Calculated properties

NaMg11Hf11TiB48 (space group P6/mmm); DFT-r2SCAN; magnetic moment per atom 0.00 μB per atom
Cl2 F1 La1 (space group #87); r2SCAN+rVV10; formation energy per atom -3.42 eV atom⁻¹
As1 Cd8 Hg3 Mo1 Se3 Te8 (space group #1); r2SCAN+rVV10; crystal density 6.31 g cm⁻³; energy above the convex hull of competing phases 151 meV/atom; cohesive energy 2.39 eV atom⁻¹
Pb1 Pt6 U1 (space group #123); DFT-r2SCAN; cell volume per atom 17.6 Å3/atom